Relaxed structures from a DFT study of NH2N adsorbed on Ir(100)

They can include metastable forms and reference structures, such as a clean host or a free molecule. Learned potentials proposed many of the starting structures, and made any amorphous part.

A slab (H2Ir80N2), relaxed in rev-vdW-DF2 with the first 48 atoms held:
84
Lattice="10.9144 0 0 0 10.9144 0 0 0 25" pbc="T T F"
Ir 0 0 6
Ir 2.729 0 6
Ir 5.457 0 6
Ir 8.186 0 6
Ir 0 2.729 6
Ir 2.729 2.729 6
Ir 5.457 2.729 6
Ir 8.186 2.729 6
Ir 0 5.457 6
Ir 2.729 5.457 6
Ir 5.457 5.457 6
Ir 8.186 5.457 6
Ir 0 8.186 6
Ir 2.729 8.186 6
Ir 5.457 8.186 6
Ir 8.186 8.186 6
Ir 1.364 1.364 7.929
Ir 4.093 1.364 7.929
Ir 6.822 1.364 7.929
Ir 9.55 1.364 7.929
Ir 1.364 4.093 7.929
Ir 4.093 4.093 7.929
Ir 6.822 4.093 7.929
Ir 9.55 4.093 7.929
Ir 1.364 6.822 7.929
Ir 4.093 6.822 7.929
Ir 6.822 6.822 7.929
Ir 9.55 6.822 7.929
Ir 1.364 9.55 7.929
Ir 4.093 9.55 7.929
Ir 6.822 9.55 7.929
Ir 9.55 9.55 7.929
Ir 0 0 9.859
Ir 2.729 0 9.859
Ir 5.457 0 9.859
Ir 8.186 0 9.859
Ir 0 2.729 9.859
Ir 2.729 2.729 9.859
Ir 5.457 2.729 9.859
Ir 8.186 2.729 9.859
Ir 0 5.457 9.859
Ir 2.729 5.457 9.859
Ir 5.457 5.457 9.859
Ir 8.186 5.457 9.859
Ir 0 8.186 9.859
Ir 2.729 8.186 9.859
Ir 5.457 8.186 9.859
Ir 8.186 8.186 9.859
Ir 1.357 1.355 11.829
Ir 4.093 1.363 11.82
Ir 6.829 1.355 11.829
Ir 9.55 1.369 11.835
Ir 1.371 4.089 11.807
Ir 4.093 4.09 11.815
Ir 6.815 4.089 11.807
Ir 9.55 4.094 11.81
Ir 1.371 6.825 11.807
Ir 4.093 6.824 11.815
Ir 6.815 6.825 11.807
Ir 9.55 6.82 11.81
Ir 9.55 9.546 11.835
Ir 1.357 9.559 11.829
Ir 4.093 9.552 11.82
Ir 6.828 9.559 11.829
Ir 2.737 0 13.645
Ir 5.448 0 13.645
Ir 2.731 2.735 13.64
Ir 5.455 2.735 13.64
Ir 0.009 2.76 13.635
Ir 8.177 2.76 13.635
Ir 0.001 5.457 13.632
Ir 2.727 5.457 13.633
Ir 5.459 5.457 13.633
Ir 8.185 5.457 13.632
Ir 0.009 8.154 13.635
Ir 2.731 8.18 13.64
Ir 5.455 8.18 13.64
Ir 8.177 8.154 13.635
Ir 0.073 0 13.762
Ir 8.113 0 13.762
N 9.55 10.911 15.074
N 9.55 10.904 16.374
H 8.658 10.896 16.869
H 10.442 10.895 16.869

A slab (H2Ir80N2), relaxed in rev-vdW-DF2 with the first 48 atoms held:
84
Lattice="10.9144 0 0 0 10.9144 0 0 0 25" pbc="T T F"
Ir 0 0 6
Ir 2.729 0 6
Ir 5.457 0 6
Ir 8.186 0 6
Ir 0 2.729 6
Ir 2.729 2.729 6
Ir 5.457 2.729 6
Ir 8.186 2.729 6
Ir 0 5.457 6
Ir 2.729 5.457 6
Ir 5.457 5.457 6
Ir 8.186 5.457 6
Ir 0 8.186 6
Ir 2.729 8.186 6
Ir 5.457 8.186 6
Ir 8.186 8.186 6
Ir 1.364 1.364 7.929
Ir 4.093 1.364 7.929
Ir 6.822 1.364 7.929
Ir 9.55 1.364 7.929
Ir 1.364 4.093 7.929
Ir 4.093 4.093 7.929
Ir 6.822 4.093 7.929
Ir 9.55 4.093 7.929
Ir 1.364 6.822 7.929
Ir 4.093 6.822 7.929
Ir 6.822 6.822 7.929
Ir 9.55 6.822 7.929
Ir 1.364 9.55 7.929
Ir 4.093 9.55 7.929
Ir 6.822 9.55 7.929
Ir 9.55 9.55 7.929
Ir 0 0 9.859
Ir 2.729 0 9.859
Ir 5.457 0 9.859
Ir 8.186 0 9.859
Ir 0 2.729 9.859
Ir 2.729 2.729 9.859
Ir 5.457 2.729 9.859
Ir 8.186 2.729 9.859
Ir 0 5.457 9.859
Ir 2.729 5.457 9.859
Ir 5.457 5.457 9.859
Ir 8.186 5.457 9.859
Ir 0 8.186 9.859
Ir 2.729 8.186 9.859
Ir 5.457 8.186 9.859
Ir 8.186 8.186 9.859
Ir 4.092 1.354 11.814
Ir 6.841 1.35 11.787
Ir 9.57 1.364 11.815
Ir 1.371 4.11 11.824
Ir 4.095 4.085 11.836
Ir 6.818 4.104 11.819
Ir 9.55 4.097 11.821
Ir 1.354 6.834 11.798
Ir 4.09 6.822 11.824
Ir 6.804 6.804 11.838
Ir 9.538 6.819 11.818
Ir 4.097 9.54 11.815
Ir 6.829 9.533 11.808
Ir 9.552 9.548 11.815
Ir 1.36 9.564 11.805
Ir 1.392 1.395 11.851
Ir 0.004 -0.001 13.637
Ir 5.53 2.651 13.598
Ir 8.201 2.716 13.63
Ir 10.91 2.736 13.649
Ir 8.172 5.45 13.643
Ir 10.909 5.469 13.632
Ir 2.719 8.201 13.628
Ir 5.451 8.184 13.645
Ir 8.181 8.184 13.64
Ir 10.911 8.194 13.637
Ir 2.736 10.897 13.644
Ir 5.47 10.898 13.627
Ir 8.19 10.909 13.631
Ir 2.746 2.694 13.731
Ir 2.637 5.511 13.725
Ir 5.474 5.365 13.796
N 3.974 5.006 15.07
N 3.611 3.68 15.529
H 4.427 3.193 15.938
H 2.872 3.782 16.239

A slab (H2Ir80N2), relaxed in rev-vdW-DF2 with the first 48 atoms held:
84
Lattice="10.9144 0 0 0 10.9144 0 0 0 25" pbc="T T F"
Ir 0 0 6
Ir 2.729 0 6
Ir 5.457 0 6
Ir 8.186 0 6
Ir 0 2.729 6
Ir 2.729 2.729 6
Ir 5.457 2.729 6
Ir 8.186 2.729 6
Ir 0 5.457 6
Ir 2.729 5.457 6
Ir 5.457 5.457 6
Ir 8.186 5.457 6
Ir 0 8.186 6
Ir 2.729 8.186 6
Ir 5.457 8.186 6
Ir 8.186 8.186 6
Ir 1.364 1.364 7.929
Ir 4.093 1.364 7.929
Ir 6.822 1.364 7.929
Ir 9.55 1.364 7.929
Ir 1.364 4.093 7.929
Ir 4.093 4.093 7.929
Ir 6.822 4.093 7.929
Ir 9.55 4.093 7.929
Ir 1.364 6.822 7.929
Ir 4.093 6.822 7.929
Ir 6.822 6.822 7.929
Ir 9.55 6.822 7.929
Ir 1.364 9.55 7.929
Ir 4.093 9.55 7.929
Ir 6.822 9.55 7.929
Ir 9.55 9.55 7.929
Ir 0 0 9.859
Ir 2.729 0 9.859
Ir 5.457 0 9.859
Ir 8.186 0 9.859
Ir 0 2.729 9.859
Ir 2.729 2.729 9.859
Ir 5.457 2.729 9.859
Ir 8.186 2.729 9.859
Ir 0 5.457 9.859
Ir 2.729 5.457 9.859
Ir 5.457 5.457 9.859
Ir 8.186 5.457 9.859
Ir 0 8.186 9.859
Ir 2.729 8.186 9.859
Ir 5.457 8.186 9.859
Ir 8.186 8.186 9.859
Ir 1.363 1.365 11.768
Ir 4.102 1.365 11.809
Ir 6.821 1.364 11.817
Ir 9.539 1.364 11.808
Ir 1.366 4.103 11.809
Ir 4.087 4.088 11.835
Ir 6.822 4.093 11.82
Ir 9.558 4.087 11.836
Ir 1.364 6.822 11.819
Ir 4.091 6.822 11.823
Ir 6.821 6.822 11.816
Ir 9.551 6.821 11.822
Ir 1.365 9.54 11.809
Ir 4.086 9.557 11.837
Ir 6.82 9.55 11.82
Ir 9.556 9.555 11.834
Ir 5.463 0.002 13.641
Ir 8.179 0.001 13.641
Ir 5.463 2.727 13.641
Ir 8.179 2.727 13.641
Ir 0.001 5.462 13.642
Ir 2.728 5.461 13.642
Ir 5.46 5.459 13.643
Ir 8.182 5.459 13.643
Ir 0.001 8.182 13.642
Ir 2.727 8.182 13.642
Ir 5.46 8.184 13.643
Ir 8.182 8.184 13.642
Ir 0.003 0.008 13.666
Ir 2.717 0.009 13.676
Ir 0.004 2.72 13.667
Ir 2.719 2.721 13.674
N 1.403 1.361 14.768
N 1.46 1.367 16.158
H 1.15 0.473 16.549
H 0.946 2.162 16.549
